Computed values

The mean line of the regular Si atoms inside the amorphous Al2SiO5 in a stack of Al2SiO5/GaN(0001) was studied in r2SCAN ΔSCF on HSE06 geometries (remark: one small model of the interface), where its core-level Si 2p binding energy (from the valence band maximum of GaN, calibrated to one measured line) equals 101.07 eV. The reaction [C2H5O]* + Hf(NMe2)4 → NMe2* + [C2H5O]Hf(NMe2)3 (Hf(NMe2)4 = tetrakis(dimethylamido)hafnium) at a full inhibitor layer of ethanol (bound by EtOH + OH* → C2H5O* + H2O; 4.5 per nm²) on hydroxylated m-ZrO2(-111) slab carrying 4.5 bridging OH per nm² (1.33 nm² cell, gas at 10 Pa) was studied in transition-state theory on HSE06-D3(BJ)//r2SCAN+rVV10 (remark: not checked against measurements; from a constrained structure, not a true saddle; with estimated vibrations), where its Arrhenius activation energy of the reaction from the adsorbed state (250 °C) equals 1.42 eV, its log10 of the rate constant of the reaction from the adsorbed state in s⁻¹ (250 °C) equals -6.6 and its log10 of the reaction probability per collision (250 °C) equals -19.8. O vacancy with added S near the amorphous Al2O3/amorphous InGaZnO4 interface (0.7 Å into the amorphous InGaZnO4 from interface 2) was studied in HISS (remark: one site in one model; not checked against measurements), where its binding energy (positive if bound) relative to a free S atom (charge +1 before and after) equals 3.73 eV and its binding energy (positive if bound) relative to a free S atom (charge 0 before and after) equals 4.76 eV. Within r2SCAN+rVV10//rev-vdW-DF2, adsorbed Ru(CH3)Cl(CO)3 + adsorbed H → adsorbed RuCl(CO)3 + adsorbed CH4 on Al-terminated RuAl(100) (remark: this method puts whole depositions too far uphill) is found to have a reaction energy (each species adsorbed separately) of -1.12 eV. Within transition-state theory on rev-vdW-DF2//r2SCAN+rVV10, the reaction [C2F3O2]* + HfCl4 → Cl* + [C2F3O2]HfCl3 at a full inhibitor layer of CF3COOH (bound by CF3COOH + NH2* → C2O2F3* + NH3; 3.4 per nm²) on amorphous Si3N4 surface with 4.3 NH2 nm⁻² and 4.3 NH nm⁻² (1.16 nm² cell, gas at 10 Pa) (remark: not checked against measurements; its edge-sharing tetrahedra may be unusually reactive; one patch of a glass that a learned potential made; the slab has a lower form; with estimated vibrations) is found to have a log10 of the net rate per site in s⁻¹, ignoring competing reactions (150 °C) of -15.8, a log10 of the net rate per site in s⁻¹, ignoring competing reactions (250 °C) of -13.1 and a log10 of the net rate per site in s⁻¹, ignoring competing reactions (350 °C) of -11.3. Within transition-state theory on rev-vdW-DF2//r2SCAN+rVV10, H2O adsorbed on a full inhibitor layer of acetylacetone (enol) (bound by Hacac + OH* → C5H7O2* + H2O; 2.8 per nm²) on Cu2O(100) with 5.6 bridging OH per nm² (a model of copper's native oxide) (1.43 nm² cell, gas at 10 Pa) (remark: r2SCAN+rVV10 missed its lab check on layers' densities and losses) is found to have a log10 of the equilibrium fractional coverage by the intact molecule, ignoring reactions (250 °C) of -8.4. Within CCSD(T)//PBE0-D3(BJ), the gas-phase reaction SiH3Cl → SiHCl + H2 is found to have a reaction enthalpy at 298 K of 196.2 kJ/mol. Within B2GP-PLYP-D3(BJ)//ωB97X-D3(BJ), the gas-phase dissociation HCOOMe → CH2OCHO + H (parent molecule: methyl formate) (remark: not checked against measurements) is found to have a bond dissociation energy at 0 K of 4.13 eV. Within ωB97M-V//ωB97X-D3(BJ), the gas-phase F-loss channel [SeF2]⁺ → [SeF]⁺ + F (remark: not checked against measurements) is found to have a dissociation energy at 0 K of 3.50 eV. nitrogen ingress at the stepped (321) face of molybdenum (1.8 N atoms/nm², from its most stable site on the surface to that up to 2.15 Å deep) was studied in RPBE on rescaled rev-vdW-DF2 geometries, where its overall barrier (without zero-point energy) equals 2.43 eV. half-Heusler MgCuSb [F-43m] (r2SCAN structure) was studied in DFT-PBEsol, where its product ρλ of resistivity and mean free path (constant mean free path) equals 39.4 ×10⁻¹⁶ Ω m². Within transition-state theory on rev-vdW-DF2//r2SCAN+rVV10, the reaction Hf(NMe2)4 → C8H23HfN4* + H* (by C-H scission, on the surface's metal atoms; Hf(NMe2)4 = tetrakis(dimethylamido)hafnium) at a full inhibitor layer of aniline (bound by aniline → C6H6N* + ½ H2; 4.5 per nm²) on bare TiN(100) (1.78 nm² cell, gas at 10 Pa) (remark: not checked against measurements; from a constrained structure, not a true saddle; with estimated vibrations) is found to have a log10 of the reaction probability per collision (250 °C) of -39.9. the Mo2N(001) slab (β phase, Mo/N termination) with COOH adsorbed was studied in r2SCAN+rVV10//rev-vdW-DF2 (remark: the same calculation in rev-vdW-DF2 missed its lab check), where its formation energy (against H2O(g), CH4(g) and H2(g)) equals 0.43 eV. Within PBE0-D3(BJ), the gas-phase reaction TiF4(NMe3) → TiF4 + NMe3 is found to have a Ti-N distance to the leaving ligand in the reactant of 2.322 Å, a total Wiberg-Mayer bond order to the leaving ligand of 0.27, a relaxed force constant of the bond that breaks of 78 N/m, a Bader charge on the leaving ligand in the reactant of 0.13 e and an electronic dissociation energy to unrelaxed fragments of 136 kJ/mol. A C atom (in C4H4S; bonded to H and C, and to 3 Co of the surface) of reacted thiophene (rearranged) on bare Co(0001) surface (coverage 1.19 per nm²) was studied in r2SCAN ΔSCF on r2SCAN+rVV10 geometries (remark: its lab check passed, but had no case like this; other products may be lower), where its core-level C 1s binding energy (from the Fermi level, calibrated to one measured line) equals 283.58 eV. a freestanding HfO2 membrane with (001) faces and 6 cation layers, derived from the polar oIII polymorph (Pca2_1) (polar axis c, with 2 HF taken up on each face per 26 Å² cell, faces named by its polarization as cut) was studied in r2SCAN+rVV10 (remark: not checked against measurements; the film left that phase as it relaxed, and what it became depends on the search), where its mean bond length in cation layer 1 (counted from the polarization's positive face) equals 2.099 Å, its mean bond length in cation layer 2 (counted from the polarization's positive face) equals 2.110 Å, its mean bond length in cation layer 3 (counted from the polarization's positive face) equals 2.108 Å, its mean bond length in cation layer 4 (counted from the polarization's positive face) equals 2.108 Å, its mean bond length in cation layer 5 (counted from the polarization's positive face) equals 2.110 Å and its mean bond length in cation layer 6 (counted from the polarization's positive face) equals 2.096 Å.